r²SCAN+rVV10 gives Ba2Cu3AgSb4 (P-4m2) a real part of the relative permittivity at 633 nm of 9.1 and an ε″(633 nm) of 7.5.
r²SCAN+rVV10 gives CsRbTiS3 (C2/m) an incompressibility of 20 GPa.
r²SCAN gives Au3Zn (I4/mmm) a Fermi-level DOS including spin-orbit effects of 0.23 per eV per atom.
r²SCAN predicts that SrRu2Ga5 (Immm) has a nearest-neighbour Ru–Ga distance of 2.40 Å and a nearest-neighbour Sr–Ga distance of 3.35 Å.
r²SCAN+rVV10 predicts that RaSrAs6 (Cm) has a N(E_F) of 0.055 per eV per atom.
r²SCAN gives Pd5Zn6 (Immm) a worst-axis ρ_0λ of 16.6 ×10⁻¹⁶ Ω m².
r²SCAN predicts that Mg2GaCrN4 (Pmn21) has a calculated band gap E_g of 0.4 eV.
r²SCAN predicts that Tb2Pd2Sn (P4/mbm) has a N(E_F) of 0.50 per eV per atom.